DFT results

| Compound | Case | Method | Remark | Result |
|---|---|---|---|---|
| amorphous indium zinc oxide with an atomic In:Zn ratio of 1:1 | O atom (bonded to 1 In and 2 Zn; to 2 In and 2 Zn without the defect; 2.84 Å from the defect) at an O vacancy with one H 3.4 Å away (charge -1; as H on metal; the missing O was bonded to 3 In and 1 Zn; the metals nearest to the vacant site are Zn at 1.6 Å, In at 1.9 Å, In at 1.9 Å, In at 2.8 Å and In at 3.4 Å) | DFT-r2SCAN | such values missed their lab check; a learned potential made the glass; it may ionize in a larger cell; metals trap two of the electrons, and in HSE06 such forms are almost never as stable as charge +1 | ¹⁷O C_Q 5.30 MHz; asymmetry parameter of the nuclear quadrupole interaction 0.12 |
| amorphous gallium zinc oxide with an atomic Ga:Zn ratio of 1:1 | O atom (bonded to 3 Ga and 1 Zn at 1.89 to 2.15 Å), undefected host, quenched structure no. 8 | HSE06 on r2SCAN geometries | such values missed their lab check; a learned potential made the glass | ¹⁷O C_Q -3.12 MHz |
| amorphous Ga-Zn oxide (Ga:Zn = 5:1) | O atom (bonded to 3 Ga; 2.30 Å from the defect) at an O vacancy (charge 0; the missing O was bonded to 3 Ga; nearest metals Ga at 1.5 Å, Ga at 1.6 Å, Ga at 2.3 Å, Ga at 3.4 Å and Ga at 3.4 Å) | DFT-r2SCAN | such values missed their lab check; a learned potential made the glass | ¹⁷O C_Q 4.81 MHz; asymmetry parameter of the nuclear quadrupole interaction 0.46 |
| amorphous Ga2O3 | O atom (bonded to 3 Ga; 2.78 Å from the defect) at an O vacancy (charge 0; the missing O was bonded to 3 Ga; nearest metals Ga at 1.4 Å, Ga at 1.8 Å, Ga at 2.2 Å, Ga at 2.8 Å and Ga at 3.0 Å) | HSE06 on r2SCAN geometries | such values missed their lab check; a learned potential made the glass | ¹⁷O C_Q 5.25 MHz |
| amorphous In-Ga-Zn oxide (In:Ga:Zn = 1:3:2) | O atom (bonded to 1 In, 1 Ga and 1 Zn; 3.42 Å from the defect) at an O vacancy holding one H (charge -1; as H on metal; the missing O was bonded to 2 Ga and 1 Zn; nearest metals Ga at 1.5 Å, Ga at 1.7 Å, Zn at 2.3 Å, Ga at 3.2 Å and Ga at 3.3 Å) | LAK on r2SCAN geometries | such values missed their lab check; a learned potential made the glass; metals trap two of the electrons, and in HSE06 such forms are almost never as stable as charge +1; the sign means little, as η is near 1 | ¹⁷O C_Q 4.40 MHz |
| amorphous Ga-Zn oxide (Ga:Zn = 2:1) | O atom (bonded to 2 Ga and 1 Zn at 1.83 to 2.01 Å), defect-free, quenched sample 5 | DFT-r2SCAN | such values missed their lab check; a learned potential made the glass | ¹⁷O C_Q 5.15 MHz; asymmetry parameter of the nuclear quadrupole interaction 0.32 |
| amorphous indium zinc oxide with an atomic In:Zn ratio of 2:1 | O atom (bonded to 1 In and 3 Zn at 1.90 to 2.18 Å), undefected host, quenched structure no. 4 | HSE06 on r2SCAN geometries | such values missed their lab check; a learned potential made the glass | ¹⁷O C_Q 1.82 MHz |
| amorphous In-Ga oxide (In:Ga = 2:1) | O atom (bonded to 3 In and 1 Ga; 2.56 Å from the defect) at an O vacancy holding one H (charge +1; as H on metal; the missing O was bonded to 4 In; nearest metals In at 2.2 Å, In at 2.2 Å, In at 2.5 Å, In at 2.6 Å and Ga at 3.6 Å) | DFT-r2SCAN | such values missed their lab check; a learned potential made the glass; the sign means little, as η is near 1 | ¹⁷O C_Q -1.87 MHz; asymmetry parameter of the nuclear quadrupole interaction 0.97 |
| amorphous phase of In-Ga-Zn-O with 3:1:1 cation stoichiometry | O atom (bonded to 3 In and 1 Zn; 2.95 Å from the defect) at an O vacancy holding one H (charge -1; as H on metal; the missing O was bonded to 2 In, 1 Ga and 1 Zn; nearest metals Zn at 2.0 Å, Ga at 2.1 Å, In at 2.3 Å, In at 2.5 Å and In at 3.2 Å) | LAK on r2SCAN geometries | such values missed their lab check; a learned potential made the glass; it may ionize in a larger cell; metals trap two of the electrons, and in HSE06 such forms are almost never as stable as charge +1; the sign means little, as η is near 1 | ¹⁷O C_Q -1.91 MHz |
| amorphous phase of In-Ga-Zn-O with 2:3:1 cation stoichiometry | O atom (bonded to 3 In; to 3 In and 1 Zn without the defect; 2.85 Å from the defect) at an O vacancy (charge +2; the missing O was bonded to 2 In, 1 Ga and 1 Zn; nearest metals In at 2.3 Å, In at 2.6 Å, Zn at 2.7 Å, Ga at 2.7 Å and In at 3.4 Å) | HSE06 on r2SCAN geometries | such values missed their lab check; a learned potential made the glass | ¹⁷O C_Q 4.70 MHz |
| amorphous phase of In-Ga-Zn-O with 2:1:3 cation stoichiometry | O atom (bonded to 1 In, 2 Ga and 1 Zn; to 2 Ga and 1 Zn without the defect; 3.96 Å from the defect) at an O vacancy holding two H (charge +2; as one H on metal and a hydroxyl; the missing O was bonded to 3 In and 1 Zn; nearest metals In at 2.0 Å, Zn at 2.3 Å, In at 2.4 Å, In at 2.8 Å and Zn at 2.8 Å) | DFT-r2SCAN | such values missed their lab check; a learned potential made the glass | ¹⁷O C_Q 2.88 MHz; asymmetry parameter of the nuclear quadrupole interaction 0.73 |
| amorphous gallium zinc oxide with an atomic Ga:Zn ratio of 1:2 | O atom (bonded to 2 Ga and 2 Zn; 4.00 Å from the defect) at an O vacancy holding one H (charge +1; as H on metal; the missing O was bonded to 1 Ga and 2 Zn; nearest metals Ga at 1.7 Å, Zn at 2.0 Å, Zn at 2.1 Å, Ga at 3.0 Å and Zn at 3.4 Å) | HSE06 on r2SCAN geometries | such values missed their lab check; a learned potential made the glass | ¹⁷O C_Q 3.89 MHz |
| amorphous gallium zinc oxide with an atomic Ga:Zn ratio of 1:5 | O atom (bonded to 1 Ga and 3 Zn; 2.66 Å from the defect) at an O vacancy holding one H (charge -1; as H on metal; the missing O was bonded to 1 Ga and 3 Zn; nearest metals Ga at 1.6 Å, Zn at 1.7 Å, Zn at 2.1 Å, Zn at 2.2 Å and Zn at 3.0 Å) | HSE06 on r2SCAN geometries | such values missed their lab check; a learned potential made the glass; it may ionize in a larger cell; metals trap two of the electrons, and in HSE06 such forms are almost never as stable as charge +1; the sign means little, as η is near 1 | ¹⁷O C_Q 3.03 MHz |
| amorphous InGaZnO4 generated with a cooling rate of 270 K/ps | O atom (bonded to 2 In and 1 Zn; 3.49 Å from the defect) at an O vacancy with one H 3.5 Å away (charge -1; as H on metal; the missing O was bonded to 1 In and 3 Zn; the metals nearest to the vacant site are In at 1.6 Å, In at 1.8 Å, Zn at 2.0 Å, Zn at 3.6 Å and In at 3.9 Å) | LAK on r2SCAN geometries | such values missed their lab check; a learned potential made the glass; metals trap two of the electrons, and in HSE06 such forms are almost never as stable as charge +1; includes a lasting rearrangement of the glass | ¹⁷O C_Q 4.85 MHz |
| amorphous indium gallium oxide with an atomic In:Ga ratio of 1:1 | O atom (bonded to 2 In and 2 Ga; 2.69 Å from the defect) at an O vacancy holding one H (charge -1; as H on metal; the missing O was bonded to 1 In and 3 Ga; nearest metals In at 1.5 Å, Ga at 1.7 Å, Ga at 2.1 Å, Ga at 2.7 Å and Ga at 3.0 Å) | LAK on r2SCAN geometries | such values missed their lab check; a learned potential made the glass; metals trap two of the electrons, and in HSE06 such forms are almost never as stable as charge +1; includes a lasting rearrangement of the glass | ¹⁷O C_Q -2.98 MHz |
| amorphous indium gallium oxide with an atomic In:Ga ratio of 1:5 | O atom (bonded to 1 In and 2 Ga; 2.96 Å from the defect) at an O vacancy (charge 0; the missing O was bonded to 4 Ga; nearest metals Ga at 1.9 Å, Ga at 1.9 Å, Ga at 2.4 Å, Ga at 2.8 Å and Ga at 3.1 Å) | DFT-r2SCAN | such values missed their lab check; a learned potential made the glass; includes a lasting rearrangement of the glass | ¹⁷O C_Q 6.74 MHz; asymmetry parameter of the nuclear quadrupole interaction 0.46 |